DFT results

With PBEsol on HSE06 geometries, we obtain for the Fe–Si complex (FeGa–SiGa) in GaN (charge +1, spin 5/2, about C1 symmetry, nucleus: Ga with 4 N at 1.95 Å, 3.2 Å from the atom with the most spin) a CQ(⁶⁹Ga) of -2.18 MHz and a Voronoi spin population of the atom of 0.015 electrons.
With r2SCAN on HSE06 geometries, we obtain for the F–Zn complex (FO–ZnGa) in β-Ga2O3 (space group C2/m) (charge +1, spin 1/2, on the Ga site with 4 O at a mean 1.84 Å and the O site with 3 Ga at a mean 1.91 Å, about C1 symmetry, nucleus: Ga with 4 O at 1.82 to 1.90 Å, 1.9 Å from the atom with the most spin) a CQ(⁶⁹Ga) of 27.0 MHz and a Voronoi spin population of the atom of -0.005 electrons.